DFT results

r2SCAN+rVV10 gives P-3m1 Er2O2Se (01-11) on a C2/c CaGa4O7 (110) substrate a work of separation of 1.69 J/m², a minimum distance across the interface d_min of 2.19 Å and an interface dipole potential step ΔV of 0.14 eV.
r2SCAN+rVV10 gives Fm-3m Ir(100) on Im-3m Li(100) a work of separation of 3.92 J/m², a minimum distance across the interface d_min of 2.59 Å and a ΔΦ (film relative to the substrate) of 2.62 eV.
r2SCAN+rVV10 gives Pm-3m ErMg (100) on a Fm-3m ZrC (100) substrate a work of separation of 2.32 J/m², a minimum distance across the interface d_min of 2.39 Å and a ΔΦ (film relative to the substrate) of -0.85 eV.
r2SCAN+rVV10 gives P63/mmc Hf (0001) on a P63/mmc LiO (0001) substrate (remark: this method failed a lab check: work of separation) a work of separation of 10.78 J/m².
r2SCAN+rVV10 gives R-3m SmSI (0001) on a P-4m2 Ga2AsP (100) [zincblende (110)] substrate a work of separation of 0.21 J/m², a minimum distance across the interface d_min of 3.68 Å and an interface dipole potential step ΔV of -0.30 eV.
r2SCAN+rVV10 predicts that P4/nmm BaHfN2 (001) on a P3121 Se (10-10) substrate has a work of separation of 0.96 J/m², a minimum distance across the interface d_min of 1.85 Å and an interface dipole potential step ΔV of -2.62 eV.
r2SCAN+rVV10 predicts that Fm-3m Pt (100) on an I-4 ZnGa2Te4 (100) substrate (remark: this method failed a lab check: work of separation) has a work of separation of 2.61 J/m².
r2SCAN+rVV10 gives F-43m BN(100) on P4/nmm LaSF(001) a work of separation of 0.64 J/m², a minimum distance across the interface d_min of 2.00 Å and an interface dipole potential step ΔV of -0.02 eV.